DFT results

RPBE//rev-vdW-DF2 predicts that SiF adsorbed on Ir(111) (slab area 1.03 × 10⁻¹⁴ cm² per cell) (remark: the surface itself rearranges; at best metastable in rev-vdW-DF2; a forced packing, past saturation) has a ΔEf per adsorbate at θ = 15.5 nm⁻² (ref. HF(g), SiH4(g), H2(g)) of -1.05 eV.

r²SCAN+rVV10 predicts that an N atom (bonded to 2 Si and 2 Ti of the surface) of adsorbed atomic N on TiSi2(001) (Strukturbericht C54, clean surface) (0.64 nm⁻² coverage) (remark: the thin slab distorts; the surface is metastable, as it has a lower form) has an adsorbate–surface N–Si bond length of 1.75 Å, a distance from N to the nearest surface Ti atom of 2.28 Å, a max. N-Ti bond length (adsorbate-substrate) of 2.48 Å and a height above the topmost non-hydrogen atom of the adsorbate-free surface of 0.8 Å.

rev-vdW-DF2 gives H2O adsorbed on Ru(0001) with an O precoverage of 3.9 nm⁻² (slab area 1.02 × 10⁻¹⁴ cm² per cell) a d(O_ads–Ru_surf), shortest of 2.25 Å and an O–H bond length in the adsorbate of 0.98 Å.

RPBE//rev-vdW-DF2 gives the reaction Mo(C6H6)2* → Mo(cyclo[CCHCHCHCHCH])(C6H6)* + H* on Mo(110) precovered with 11.4 O per nm² (slab area 1.75 × 10⁻¹⁴ cm² per cell) (remark: includes a transfer of charge that depends on the cell, and is probably overstated; the layer has a lower arrangement that the search missed; the barrier may be too high, as the path starts above the reactants' lowest state; the layer rearranges into a higher form than its reference, and a lower one may exist) an energy barrier for the surface reaction from the adsorbed initial state of 2.17 eV.